3C-silicon carbide, Mo replacing Si (Mo_Si), defects of charge +2, ignoring scattering from mobile carriers
functional: PBEsol (partly with r2SCAN force constants) + T-matrix and Boltzmann transport
remark: the same calculation in r2SCAN missed its lab check on dopants that give free carriers; the defect's scattering is probably a little low; may not be converged in the phonon mesh; rough, as it's largely extrapolated to long waves; from a small supercell, whose images affect the defect strongly
phonon thermal conductivity at 300 K and a defect density of 1 × 10²¹ cm⁻³: 66.1 W m-1 K-1